First-principles data

Q: What does DFT-LDA give for SrP (P63/mmc) (started as wurtzite) (remark: doubtful: it includes the strain energy of another functional's geometry)?
A: The energy relative to the C2/m structure is 443.1 meV/atom.